DFT results

platinum disulphide, sheet by GGA-PBE -> cell parameter a 3.573 Å, average nearest-neighbor distance 2.401 Å, thickness excluding van der Waals radii 2.457 Å, average distance between S and its 3 nearest neighbours 2.401 Å
ordered Ga0.5Al0.5N [P3m1, #156], carbon at the nitrogen position (site 6 of 6), 1 in 24 by LDA -> theoretical widest DOS gap near the Fermi level EF 1.988 eV, theoretical E_LUMO − E_HOMO 0.000 eV
Pt2SSe3 [P2/m], sheet, 1 layer by r2SCAN+D3(BJ) -> cleavage energy Ecl 0.42 J m⁻²
ordered TiSi0.5Ge0.5 [C2/m, #12] by MACE-MPA-0 (machine-learned potential) (remark: doubtful) -> Voigt–Reuss–Hill shear modulus 36.48 GPa, polycrystalline Young's modulus (Hill) 99.19 GPa, polycrystalline Poisson's ratio ν (Hill average) 0.360
ordered Ge1.5Si1.5N4 [Pm, #6], neutral germanium vacancy (site 2 of 3), 28-atom cell by r²SCAN -> mean outward displacement of first-shell atoms from the defect site -0.016 Å, max. displacement of host atoms 0.358 Å
Fe-Co-Pd-Ni compound Fe3CoPdNi [Amm2, #38] by EAM (force field) -> volume 12.1 Å3/atom
Co-Pd-Ni compound Co2PdNi [Pmmm, #47], (110) surface, 4.2 Å film by r²SCAN -> net spin moment 1.28 μB/atom
VSiC2 [P3m1], (11-20) surface, 7.8 Å film by r²SCAN -> VBM depth below vacuum 4.46 eV